Calculated properties

With derived from Boltzmann transport at a constant relaxation time (r2SCAN's bands fitted to HSE06's, with spin-orbit coupling), and from Boltzmann transport with scattering in proportion to the density of states (r2SCAN's bands fitted to HSE06's, with spin-orbit coupling), we obtain for tetragonal Bi2 Ca1 Sn1 [I-42d] (temperature: 300, bands: hse06) an intrinsic (undoped) Seebeck coefficient S at 300 K (consensus of both models) of 49 μV/K.

Calculations on trigonal Mo1 S2 Se1 Te1 Zr1 [P-3m1] (temperature: 300, bands: hse06) with derived from Boltzmann transport at a constant relaxation time (r2SCAN's bands fitted to HSE06's, with spin-orbit coupling), and from Boltzmann transport with scattering in proportion to the density of states (r2SCAN's bands fitted to HSE06's, with spin-orbit coupling) yield an intrinsic (undoped) Seebeck coefficient S at 300 K (consensus of both models) of -12 μV/K.